- C14 SrMg2: DFT (r2SCAN) Drude relaxation time at 300 K (r2SCAN, with any spin-orbit correction) 16.9 fs, ρph(77 K) from Ziman's formula (r2SCAN, with any SOC correction) 3.71 μΩ-cm, r2SCAN plasma energy including any spin-orbit correction 3.57 eV, r2SCAN phonon-limited temperature coefficient of resistivity α at 300 K with any correction for spin-orbit coupling 0.359 % per K, ρ_max/ρ_min over directions (r2SCAN, SOC-corrected where applicable) 1.15, lowest principal value of ρe-ph at 300 K from r2SCAN with any correction for spin-orbit interaction 21.75 μΩ-cm